[PET-OMat-S (machine-learned potential)] Ta4Nb2N3 (Cm): bulk modulus K = 271 GPa
[DFT-LDA] cupric selenide (Fm-3m): near-Fermi-level density of states (DOS, window half-width ≈ 0.2 eV) = 0.498 states/eV per atom, mean carrier speed at the Fermi energy = 8.538 10⁵ m/s